Computed values

cubic Cs₂AgErBr₆ (Fm3̄m, no. 225) | DFT (r2SCAN) | ρ_calc 4.81 g/cm^3 | decomposition energy ΔE_d (compound minus competing phases) -6 meV/atom
Cu2Hg2SnSe5 (C2) | r²SCAN+rVV10 | ρ_calc 6.89 g/cm^3 | decomposition energy ΔE_d (compound minus competing phases) 14 meV/atom | cohesive energy (E_coh) 2.97 eV atom⁻¹ | electronic density of states at the Fermi level N(E_F) 0.01 per eV per atom
orthorhombic K₃SrNb₂Mo₂O₁₂ (Fdd2, no. 43) | DFT (r2SCAN) | ρ_calc 5.13 g/cm^3 | decomposition energy ΔE_d (compound minus competing phases) 8 meV/atom | cohesive energy (E_coh) 5.75 eV atom⁻¹ | electronic density of states at the Fermi level N(E_F) 0.07 per eV per atom
orthorhombic FeCoB (Fmmm, no. 69) | DFT (r2SCAN) | ρ_calc 7.87 g/cm^3 | decomposition energy ΔE_d (compound minus competing phases) 45 meV/atom | cohesive energy (E_coh) 5.41 eV atom⁻¹ | electronic density of states at the Fermi level N(E_F) 0.51 per eV per atom
CsFePO5 (P-1) | r²SCAN+U | ρ_calc 3.72 g/cm^3 | decomposition energy ΔE_d (compound minus competing phases) 62 meV/atom
Cu3InAlBi3 (P21/c) | r²SCAN+rVV10 | ρ_calc 9.03 g/cm^3 | decomposition energy ΔE_d (compound minus competing phases) 47 meV/atom | cohesive energy (E_coh) 3.36 eV atom⁻¹ | electronic density of states at the Fermi level N(E_F) 0.29 per eV per atom
monoclinic AlRhO₃ (Pc, no. 7), spin-unpolarized | DFT (r2SCAN) | ρ_calc 6.16 g/cm^3 | cohesive energy (E_coh) 5.54 eV atom⁻¹ | electronic density of states at the Fermi level N(E_F) 0.394 per eV per atom
SrFe2SiO5 (P63) | r²SCAN+U | ρ_calc 4.24 g/cm^3 | decomposition energy ΔE_d (compound minus competing phases) 98 meV/atom
cubic Cr₃Be₃C (Fd3̄m, no. 227) | DFT-PBEsol | ρ_calc 5.15 g/cm^3 | decomposition energy ΔE_d (compound minus competing phases) 0 meV/atom | electronic density of states at the Fermi level N(E_F) 0.31 per eV per atom
tetragonal Ba₅SrAuScHf₂Ti₂O₁₈ (I4̄m2, no. 119) | DFT (r2SCAN) | ρ_calc 7.18 g/cm^3 | decomposition energy ΔE_d (compound minus competing phases) 19 meV/atom | cohesive energy (E_coh) 6.21 eV atom⁻¹
orthorhombic CoSi₂P₃ (Imm2, no. 44) | DFT-PBEsol | ρ_calc 3.43 g/cm^3 | decomposition energy ΔE_d (compound minus competing phases) 214 meV/atom | electronic density of states at the Fermi level N(E_F) 0.46 per eV per atom
hexagonal GdFe₃Si₂ (P6/mmm, no. 191) | DFT (r2SCAN) | ρ_calc 7.26 g/cm^3 | decomposition energy ΔE_d (compound minus competing phases) 46 meV/atom | cohesive energy (E_coh) 4.97 eV atom⁻¹ | electronic density of states at the Fermi level N(E_F) 0.23 per eV per atom
orthorhombic Sr₅GeAs₂ (Pnma, no. 62) | DFT (r2SCAN) | ρ_calc 3.55 g/cm^3 | decomposition energy ΔE_d (compound minus competing phases) 161 meV/atom | cohesive energy (E_coh) 3.25 eV atom⁻¹
monoclinic SnS₃ (P2₁/m, no. 11) | r²SCAN+rVV10 | ρ_calc 2.85 g/cm^3 | decomposition energy ΔE_d (compound minus competing phases) 52 meV/atom | cohesive energy (E_coh) 3.51 eV atom⁻¹
monoclinic LiCr₂Re₂F₁₅ (C2/c, no. 15) | r²SCAN+U | ρ_calc 5.14 g/cm^3 | decomposition energy ΔE_d (compound minus competing phases) 32 meV/atom
rhombohedral InSbSe₃ (R3m, no. 160) | r²SCAN+rVV10 | ρ_calc 5.45 g/cm^3 | cohesive energy (E_coh) 3.14 eV atom⁻¹ [lab value: InSbSe3 (α, orthorhombic): density = 6.16 g/cm³]
monoclinic AlSiNSeF₂ (Cc, no. 9) | r²SCAN+rVV10 | ρ_calc 3.50 g/cm^3 | decomposition energy ΔE_d (compound minus competing phases) 117 meV/atom | cohesive energy (E_coh) 5.18 eV atom⁻¹
tetragonal Co₃Ir₄Sb (P4/mmm, no. 123) | DFT (r2SCAN) | ρ_calc 16.09 g/cm^3 | decomposition energy ΔE_d (compound minus competing phases) 160 meV/atom | cohesive energy (E_coh) 5.57 eV atom⁻¹ | electronic density of states at the Fermi level N(E_F) 0.52 per eV per atom
orthorhombic Ni₃RuSb₃ (Cmcm, no. 63) | r²SCAN+rVV10 | ρ_calc 9.28 g/cm^3 | decomposition energy ΔE_d (compound minus competing phases) 43 meV/atom | cohesive energy (E_coh) 4.45 eV atom⁻¹ | electronic density of states at the Fermi level N(E_F) 0.52 per eV per atom
orthorhombic ScTi₂CN₂ (Immm, no. 71) | DFT (r2SCAN) | ρ_calc 4.87 g/cm^3 | decomposition energy ΔE_d (compound minus competing phases) 73 meV/atom | cohesive energy (E_coh) 6.76 eV atom⁻¹ | electronic density of states at the Fermi level N(E_F) 0.24 per eV per atom
rhombohedral Sr₂AsI (R3̄m, no. 166) | DFT (r2SCAN) | ρ_calc 4.33 g/cm^3 | decomposition energy ΔE_d (compound minus competing phases) -60 meV/atom | cohesive energy (E_coh) 3.63 eV atom⁻¹
Al(N3)3 (R-3) | DFT (r2SCAN) | ρ_calc 1.26 g/cm^3 | decomposition energy ΔE_d (compound minus competing phases) 569 meV/atom | cohesive energy (E_coh) 4.44 eV atom⁻¹
hexagonal La₃Pt₂CuAu₃ (P6̄2m, no. 189) | DFT (r2SCAN) | ρ_calc 12.20 g/cm^3 | cohesive energy (E_coh) 5.09 eV atom⁻¹ | electronic density of states at the Fermi level N(E_F) 0.595 per eV per atom
monoclinic Cu₃Mg₂OsO₆ (C2/m, no. 12) | r²SCAN+U | ρ_calc 6.27 g/cm^3